Calculated properties

Formula  System  Method  Remark  E_seg of Ge from mid-film, negative = favorable [eV per Ge]
a free-standing (111) film of 6 cation layers cut from polar orthorhombic (Pca21) Hf0.5Zr0.5O2  polar axis c, Hf and Zr in alternate planes, with 1 × (OH⁻ added on the positive face and H⁺ added on the negative face), doped with 1 Ge for Hf per 45 Å² cell, dopants in the outermost cation layer at the polarization's negative face  PBEsol on r²SCAN+rVV10 geometries  the same calculation in r2SCAN+rVV10 missed its lab check; includes a lasting rearrangement of the host  -0.577